Calculated properties

[HSE06 on r²SCAN geometries] amorphous InGaZnO₄ cooled from the melt at 270 K/ps, Ga atom (neighbours O at 1.80, 1.81, 1.87 and 1.88 Å; nearest metal Zn at 2.91 Å; 2.34 Å from the defect) at interstitial H (charge +1; as a hydroxyl; nearest metals Ga at 2.3 Å, Ga at 2.7 Å, Zn at 2.7 Å, In at 2.8 Å and Zn at 3.0 Å) (remark: such values missed their lab check; a learned potential made the glass): quadrupole coupling C_Q of ⁷¹Ga = -10.7 MHz, field-gradient asymmetry η = 0.49